Calculated properties

MgCdZn2S4 [Cm], +2.4% biaxial strain in the (001) plane, other dimensions held / HISS / calculated band gap: 3.41 eV
NaLaTe2 [R-3m] / DSH / calculated band gap: 2.36 eV
MgHN [Ama2] / HSE06 / calculated band gap: 3.94 eV
Cd2ZnS3 [P3m1] / PBEsol / calculated band gap: 1.15 eV
Pb7SnS8 [P4/mmm] / rVV10 / calculated band gap: 0.00 eV
HgCd3SeTe3 [P3m1] / HSE06 / calculated band gap: 0.71 eV
Ba2AgP [R3m] / HSE06 / calculated band gap: 1.23 eV
SrPdAl3 [I4mm] / r2SCAN / calculated band gap: 0.00 eV
Cd3Pd3Zn2 [Immm] / HSE06 / calculated band gap: 0.00 eV
Cd2TiSe2S2 [Fmm2] / HISS / calculated band gap: 2.55 eV
Nb2TiSnS8 [P-1], +3% uniaxial strain along [001] / r2SCAN / calculated band gap: 0.00 eV
InGaAl2As2Sb2 [P2] / HSE06 / calculated band gap: 0.88 eV
TaSi5C4Ge2 [P3m1] / r2SCAN / calculated band gap: 0.00 eV
SrPtZn [P-6m2] / r2SCAN / calculated band gap: 0.00 eV
MgHgZn2Se4 [P-4m2], -4.5% biaxial strain in the (001) plane / r2SCAN / calculated band gap: 1.13 eV
RbK4CuO2Te [P4/mmm] / HSE06 / calculated band gap: 2.49 eV
PbCl4 [C2/c], at 3 GPa / rVV10 / calculated band gap: 0.97 eV
Ga4PN3 [R3m] / HSE06 / calculated band gap: 0.00 eV
BaSnPbO3 [Cc] / AM05 / calculated band gap: 1.47 eV
Cu2ZnBr4 [P-42m], at 3 GPa / rSCAN / calculated band gap: 1.60 eV
Rb5NaS2Te [P4/mmm] / LAK / calculated band gap: 1.79 eV
Cu2ZnSiS2Te2 [C2], -1.5% biaxial strain in the (001) plane / DD-r2SCANH / calculated band gap: 1.83 eV
SrAl2Te4 [I422] / HSE06 / calculated band gap: 2.19 eV
Zn3In3As2PTe3 [Cm] / HSE06 / calculated band gap: 1.04 eV
PbSiO3 [Pm-3m], -4.5% biaxial strain in the (001) plane / HSE06 / calculated band gap: 2.62 eV
In6P4AsSb [P3m1] / HISS / calculated band gap: 0.46 eV
In2C3N6 [C2/m], on the lattice of Y2C3N6 / evGW0@r2SCAN / calculated band gap: 1.64 eV
Hg7S3Te4 [Imm2] / PBEsol / calculated band gap: 0.00 eV
ZrTeSeCl2 [Cm] / rVV10 / calculated band gap: 0.00 eV
RbKAu2SeS [Amm2] / rev-vdW-DF2 / calculated band gap: 1.78 eV
Sr2SSe [R3m] / LC-ωPBE / calculated band gap: 8.13 eV
AlP [P4_2/mnm] / HSE06 / calculated band gap: 2.51 eV [experiment: AlP (F-43m): band gap 2.49 eV (300 K, indirect)]